Computed values

When a 2D sheet of WMoS4 (Pmma) (layer count 2) is calculated with LDA, the electron affinity is 4.5 eV.
When Ga5N2P2As (Cm) is calculated with r2SCAN, the lattice constant a is 6.280 Å, the lattice constant b is 3.626 Å and the lattice constant c is 15.09 Å.
When In3GaSe4 (Cm) is calculated with HSE06@PBE, the computed band gap is 0.9 eV.
We ran PBE on Sr2CoH6 (111) (Fm-3m) (12.9 Å thin film) and found that its surface energy is 0.5 J/m2.
We ran PBEsol on InGaSe2 (Pmn21) and found that its lattice constant a is 3.970 Å, its lattice constant b is 4.492 Å and its lattice constant c is 10.60 Å.
We ran PBE on RuCoNi3Al5 (Amm2) and found that its density of states within about 0.4 eV of the Fermi level is 0.452 states/eV per atom, its spin polarisation near the Fermi level is -1.46 % and its largest spin moment on one atom is 0.634 μB.
We ran PBE on ScGaN2 (P4/mmm) and found that its elastic constant C44 is 147.2 GPa.
When Ni2GaBi (100) (Pmn21) (8.1 Å thin film) is calculated with PBE, the density of states within about 0.2 eV of the Fermi level is 0.680 states/eV per atom.
When ZrScAgHg5 (Amm2) is calculated with r2SCAN, the volume is 21 Å³/atom.
When a neutral Si vacancy (site 3 of 4) in GeSi2 (P-1) (24-atom cell) is calculated with PBE (remark: doubtful), the net spin moment of the cell is 0.103 μB and the largest spin moment on one atom is 0.015 μB.
We ran PBE on a neutral F self-interstitial in Ta2F (Fmmm) (36 atoms per supercell) and found that its density of states within about 0.4 eV of the Fermi level is 0.627 states/eV per atom.
We ran r2SCAN on the (11-20) surface of ThCd2 (P6/mmm) (7.5 Å film) and found that its mean distance to the nearest neighbour is 3.090 Å, its distance between the film's outermost nuclei is 5.376 Å and its shortest distance between two atoms is 2.952 Å.
We ran PET-OMat-S+D3(BJ) (machine-learned potential) on Ga5Sb2P2As (P1) and found that its volume is 24 Å³/atom.
We ran PBE+D3 on a neutral Cd vacancy defect (site 2 of 6) in Cd6SSe5 (P3m1) (36-atom host supercell, chemical potentials taken from the elemental phases) (remark: doubtful: it includes the strain energy of another functional's geometry) and found that its formation energy is 3.1 eV.
When the (11-20) surface of NaBiF4 (R-3m) (4.0 Å film) is calculated with PBE, the electron affinity is 2.3 eV.
We ran PBEsol on VTaO4 (I41md) and found that its volume is 11 Å³/atom.